Simulation summary

formula; symmetry; system; theory; result; experimental value
InSeH; Pm; -; HSE06+D3; "density 4.278 g/cc; average nearest-neighbor distance 2.008 Å; cell parameter a 4.023 Å; b 10.79 Å; c-axis lattice parameter 4.023 Å; β angle of the conventional unit cell 120.0 °"; -
NbMoAs2; Pc; 2 + 2 superlattice; DFT-r2SCAN; "density 8.348 g/cc; average nearest-neighbor distance 2.579 Å; cell parameter a 4.827 Å; b 4.827 Å; c-axis lattice parameter 6.272 Å; β angle of the conventional unit cell 112.8 °"; -
TaWRu4In2; R-3m; 2 + 2 superlattice; DFT-r2SCAN; "density 13.23 g/cc; average nearest-neighbor distance 2.709 Å; cell parameter a 4.461 Å; c-axis lattice parameter 43.64 Å; mean bond length at the Ta site for 8-fold coordination 2.739 Å; mean bond length at the W site for 8-fold coordination 2.721 Å"; -
FrCsPtH2; P4/nmm; 4 + 4 superlattice; DFT-HSE06; "density 6.626 g/cc; average nearest-neighbor distance 2.281 Å; cell parameter a 4.528 Å; c-axis lattice parameter 27.04 Å; mean bond length at the Fr site for 5-fold coordination 3.223 Å; mean bond length at the Cs site for 5-fold coordination 3.208 Å"; -
Hf2MnIr; Fm-3m; -; DFT-PBEsol; "density 15.65 g/cc; average nearest-neighbor distance 2.751 Å; cell parameter a 6.353 Å; mean bond length at the Mn site for 8-fold coordination 2.751 Å"; -
Cs3Rb3TeSe5; P31m; 1 + 1 superlattice; DFT-r2SCAN; "density 3.704 g/cc; average nearest-neighbor distance 3.047 Å; cell parameter a 9.870 Å; c-axis lattice parameter 6.258 Å; mean bond length at the Rb site for 6-fold coordination 3.725 Å; mean bond length at the Cs site for 6-fold coordination 3.598 Å"; -
TiNbAl2; P4/mmm; 3 + 3 superlattice; DFT-r2SCAN; "density 4.937 g/cc; average nearest-neighbor distance 2.817 Å; cell parameter a 2.817 Å; c-axis lattice parameter 24.77 Å; mean bond length at the Ti site for 12-fold coordination 2.835 Å; mean bond length at the Nb site for 12-fold coordination 2.868 Å"; -
Ta2Nb2FePt; Cmme; 1 + 1 superlattice; DFT-r2SCAN; "density 13.33 g/cc; average nearest-neighbor distance 2.615 Å; cell parameter a 8.624 Å; b 8.935 Å; c-axis lattice parameter 5.163 Å; mean bond length at the Fe site for 10-fold coordination 2.622 Å"; -
HfZrNi2Cu2Al2; P-3m1; 2 + 2 superlattice; DFT-r2SCAN; "density 8.001 g/cc; average nearest-neighbor distance 2.507 Å; cell parameter a 4.128 Å; c-axis lattice parameter 15.98 Å; mean bond length at the Zr site for 14-fold coordination 2.891 Å; mean bond length at the Hf site for 14-fold coordination 2.875 Å"; -
AlY3C; Pm-3m; -; DFT-r2SCAN; "density 4.348 g/cc; average nearest-neighbor distance 2.646 Å; cell parameter a 4.888 Å; mean bond length at the Al site for 12-fold coordination 3.456 Å"; a = 4.89 Å (perovskite)
zirconium disulphide; Fm-3m; -; DFT-r2SCAN; "density 4.216 g/cc; average nearest-neighbor distance 2.709 Å; cell parameter a 6.255 Å; mean bond length at the Zr site for 8-fold coordination 2.709 Å"; ZrS2 (hexagonal, P-3m1): density = 3.82 g/cm³ (298 K)
Mo2CoCu; Pmm2; -; DFT-r2SCAN; "density 9.986 g/cc; average nearest-neighbor distance 2.594 Å; cell parameter a 2.617 Å; b 4.284 Å; c-axis lattice parameter 4.663 Å; mean bond length at the Cu site for 12-fold coordination 2.636 Å"; -